PET-OMat-S (machine-learned potential) gives CuCo2 in C2/m (remark: without LO-TO splitting) a highest optical phonon frequency at Γ of 278 1/cm. PBE gives Al2SnO5 in Pnma (remark: doubtful: it includes the strain energy of another functional's geometry) a formation energy of -2.38 eV/atom. LDA gives CoNiAl2 in P4/mmm (8 GPa) (remark: without LO-TO splitting) a highest optical phonon frequency at Γ of 422 1/cm. PBEsol predicts that Sr2TiPbO6 in I4/m has a theoretical minimum direct band gap of 1.727 eV.